First-principles data

monoclinic HfO2(-111), initially bare, with O replaced by 2 F at 0.8 per nm², recoil ejection of HfF2 from the surface, kick along the outward normal to the group HfF2 as a whole with ligands that it shared with its neighbours, which has 5 Hf-O and 3 F-Hf bonds to the surface and whose Hf lies 1.23 Å below the highest atom, 1.31 nm² cell at 0 K by r2SCAN molecular dynamics (remark: not checked against measurements) -> outward kinetic energy left to the HfF2O once it has escaped (estimated after a recoil of 21.24 eV) 0.82 eV, outward kinetic energy left to the HfF2O once it has escaped (estimated after a recoil of 22.93 eV) 2.20 eV, outward kinetic energy left to the HfF2O once it has escaped (estimated after a recoil of 30.61 eV) 8.73 eV
single interstitial Ge atom in a-TiO2, Fermi level at mid-gap by r2SCAN (remark: not checked against measurements; a learned potential made the glass) -> most stable charge state 4 e